Computed values

Compound	Space group	Functional	Mean width of the phonons, as a share of their frequency, at 300 K by the Boltzmann equation in r2SCAN [%]
Sn2AgTe3	#71	Boltzmann equation in r2SCAN+rVV10	8.30